Q: What does r2SCAN+rVV10 with HSE06 band edges give for Ag(111) on LaAlO3(10−10) (rhombohedral perovskite structure)?
A: The n-type SBH is 1.84 eV.

Task: estimate the r2SCAN with HSE06 band edges result for the Mn5Ge3/SiGe (110) interface.
Answer: n-type SBH 0.729 eV and p-type SBH 0.306 eV

Q: What does r2SCAN+rVV10 with HSE06 band edges give for tetragonal InGaSb2 (100) [zincblende (110)] contacted by β-WP2 (021) (remark: this method failed a lab check: a barrier's change between two metals on one substrate)?
A: The n-type SBH is -0.120 eV and the p-type SBH is 0.232 eV.

Task: estimate the r2SCAN+rVV10 with HSE06 band edges result for cubic Ca3SnO (110) contacted by fcc Cu (110) (remark: this method failed a lab check: a barrier's change between two metals on one substrate).
Answer: n-type SBH 0.628 eV and p-type SBH -0.387 eV

Task: estimate the r2SCAN+rVV10 with HSE06 band edges result for Fm-3m Al(110) on I-42d ZnSiAs2(110) (remark: this method failed a lab check: a barrier's change between two metals on one substrate).
Answer: n-type SBH 1.06 eV and p-type SBH 0.635 eV

Task: estimate the r2SCAN+rVV10 with HSE06 band edges result for Sc (0001) in contact with rock salt-type NaF (110).
Answer: n-type SBH 1.23 eV

Q: What does r2SCAN+rVV10 with HSE06 band edges give for hexagonal CaP (10-10) contacted by tetragonal TaO2 (101), coincidence cell 2 (remark: this method failed a lab check: a barrier's change between two metals on one substrate)?
A: The n-type SBH is 0.170 eV and the p-type SBH is 0.856 eV.

Q: What does r2SCAN+rVV10 with HSE06 band edges give for rhombohedral CrBr3 (0001) contacted by hexagonal Mo2GaC (0001) (remark: this method failed a lab check: a barrier's change between two metals on one substrate)?
A: The n-type SBH is 0.774 eV and the p-type SBH is 2.23 eV.

Q: What does r2SCAN+rVV10 with HSE06 band edges give for Sn (100) in contact with Sr-terminated orthorhombic perovskite-type SrZrO3 (101)?
A: The n-type SBH is 1.53 eV.

Q: What does r2SCAN with HSE06 band edges give for the NiGa/Ga2AsSb (001) interface (remark: this method failed a lab check: a barrier's change between two contacts on one III–V crystal; this method failed a lab check: a barrier's change between two nitrides or other such compounds on Si or Ge)?
A: The n-type SBH is 0.181 eV and the p-type SBH is 0.230 eV.

Task: estimate the r2SCAN+rVV10 with HSE06 band edges result for GaSe (0001) (P63/mmc) contacted by bcc Nb (110) (remark: this method failed a lab check: a barrier's change between two metals on one substrate).
Answer: n-type SBH 1.11 eV and p-type SBH 0.687 eV

Task: estimate the r2SCAN with HSE06 band edges result for Na on SiGe(001).
Answer: n-type SBH 0.865 eV and p-type SBH 0.170 eV

Q: What does r2SCAN+rVV10 with HSE06 band edges give for monolayer SnO supported on Ag (111) (remark: this method failed a lab check: a barrier's change between two contacts, against spectra)?
A: The n-type SBH is 1.35 eV and the p-type SBH is 2.64 eV.

Task: estimate the r2SCAN+rVV10 with HSE06 band edges result for Fm-3m Au(111) on P-3m1 CaMg2N2(0001) (remark: this method failed a lab check: a barrier's change between two metals on one substrate).
Answer: n-type SBH 2.74 eV and p-type SBH 0.568 eV

Task: estimate the r2SCAN+rVV10 with HSE06 band edges result for orthorhombic Cs2P3 (001) contacted by γ′-Cu3Al (100) (remark: this method failed a lab check: a barrier's change between two metals on one substrate).
Answer: n-type SBH 1.33 eV and p-type SBH 0.0603 eV

Q: What does r2SCAN+rVV10 with HSE06 band edges give for orthorhombic Gd3GaO6 (110) contacted by cubic LuMg (110) (remark: this method failed a lab check: a barrier's change between two metals on one substrate; 4f levels left out)?
A: The n-type SBH is 1.04 eV and the p-type SBH is 4.29 eV.

Task: estimate the r2SCAN+rVV10 with HSE06 band edges result for cubic ZnSe (110) contacted by tetragonal Nb5Se4 (100) (remark: this method failed a lab check: a barrier's change between two metals on one substrate).
Answer: n-type SBH 0.464 eV and p-type SBH 1.88 eV

Task: estimate the r2SCAN+rVV10 with HSE06 band edges result for cubic KCl (100) contacted by bcc Ta (100) (remark: this method failed a lab check: a barrier's change between two metals on one substrate).
Answer: n-type SBH 1.21 eV and p-type SBH 5.39 eV

Q: What does r2SCAN+rVV10 with HSE06 band edges give for monoclinic As2Se3 (010) contacted by cubic TmAu (110), coincidence cell 2 (remark: this method failed a lab check: a barrier's change between two metals on one substrate; 4f levels left out)?
A: The n-type SBH is 1.06 eV and the p-type SBH is 0.908 eV.

Task: estimate the r2SCAN+rVV10 with HSE06 band edges result for cubic SrO (100) contacted by tetragonal Sr2Nb5O9 (001) (remark: this method failed a lab check: a barrier's change between two metals on one substrate).
Answer: n-type SBH 1.28 eV and p-type SBH 3.49 eV

Task: estimate the r2SCAN+rVV10 with HSE06 band edges result for orthorhombic Sr2Si (001) contacted by cubic Cu3Au (100), coincidence cell 2 (remark: this method failed a lab check: a barrier's change between two metals on one substrate).
Answer: n-type SBH 0.243 eV and p-type SBH 0.549 eV

Q: What does r2SCAN+rVV10 with HSE06 band edges give for orthorhombic antiperovskite Sr3SiO (100) contacted by cubic YSe (100) (remark: this method failed a lab check: a barrier's change between two metals on one substrate)?
A: The n-type SBH is 0.714 eV and the p-type SBH is -0.0310 eV.

Task: estimate the r2SCAN+rVV10 with HSE06 band edges result for monoclinic Al2O3 (100) contacted by hexagonal SrAg5 (10-10) (remark: this method failed a lab check: a barrier's change between two metals on one substrate).
Answer: n-type SBH 1.72 eV and p-type SBH 4.92 eV

Task: estimate the r2SCAN+rVV10 with HSE06 band edges result for NiAl (110) in contact with bixbyite-type Sc2O3 (110).
Answer: n-type SBH 2.04 eV

Task: estimate the r2SCAN+rVV10 with HSE06 band edges result for cubic BaO (100) contacted by rock-salt PaAs (100), coincidence cell 2 (remark: this method failed a lab check: a barrier's change between two metals on one substrate).
Answer: n-type SBH -0.101 eV and p-type SBH 3.33 eV

Task: estimate the r2SCAN+rVV10 with HSE06 band edges result for chalcopyrite CaGeN2 (001) contacted by cubic YMg (100) (remark: this method failed a lab check: a barrier's change between two metals on one substrate).
Answer: n-type SBH 1.45 eV and p-type SBH 2.56 eV

Q: What does r2SCAN+rVV10 with HSE06 band edges give for R-3m PdCoO2(0001) on Pa-3 PtP2(100) (remark: this method failed a lab check: a barrier's change between two metals on one substrate)?
A: The n-type SBH is 1.22 eV and the p-type SBH is 0.542 eV.

Experiment gives Au on CdSe a Schottky barrier for electrons of 0.49 eV (300 K, vacuum cleaved, photoresponse).
Task: estimate the r2SCAN+rVV10 with HSE06 band edges result for Fm-3m Au(111) on F-43m CdSe(111)A, fit 4 (remark: this method failed a lab check: a barrier's change between two metals on one substrate).
Answer: n-type SBH 0.461 eV and p-type SBH 0.929 eV

Q: What does r2SCAN+rVV10 with HSE06 band edges give for monolayer WSSe (Se side down) supported on PtTe2 (remark: this method failed a lab check: a barrier's change between two contacts, against spectra)?
A: The n-type SBH is 1.05 eV and the p-type SBH is 0.883 eV.

Task: estimate the r2SCAN+rVV10 with HSE06 band edges result for rhombohedral Sr3P2O8 (0001) contacted by fcc Rh (111) (remark: this method failed a lab check: a barrier's change between two metals on one substrate).
Answer: n-type SBH 4.70 eV and p-type SBH 2.84 eV

Q: What does r2SCAN+rVV10 with HSE06 band edges give for tetragonal GeO2 (100) contacted by hexagonal Re (10-10) (remark: this method failed a lab check: a barrier's change between two metals on one substrate)?
A: The n-type SBH is -0.225 eV and the p-type SBH is 3.97 eV.

Q: What does r2SCAN+rVV10 with HSE06 band edges give for monoclinic YNbO4 (010) contacted by tetragonal TiAl3 (112), coincidence cell 2 (remark: this method failed a lab check: a barrier's change between two metals on one substrate)?
A: The n-type SBH is 0.433 eV and the p-type SBH is 4.75 eV.